formula; space group; functional; result
ScAg3Au; Cm; DFT (r2SCAN); Fermi-level density of states g(E_F) in the presence of SOC 0.33 per eV per atom
Ca2SbS; R-3m; r²SCAN+rVV10; "bare intraband plasma frequency ħω_p 3.72 eV; lowest principal unscreened plasma frequency 0.18 eV; lowest plasmon energy ħω_pl 2.36 eV; interband threshold energy E_ib 0.71 eV; width of the transparent window on the high-energy side of the plasmon 0.00 eV; α_s (opaque sample) 56 %"
C2H14F4O5SZr; P-1, triclinic; r²SCAN+rVV10; "effective electron mass at 15° to the a direction 19 m₀; electron effective mass m* along a direction tilted 19° from the reciprocal axis b* 27 m₀; effective mass of electrons at an angle of 19° to [01−1] 40 m₀"
NaLi2NpO4; Cm; DFT (r2SCAN); E(VB) − E(VB−1) in the spin channel of the valence-band maximum 0.49 eV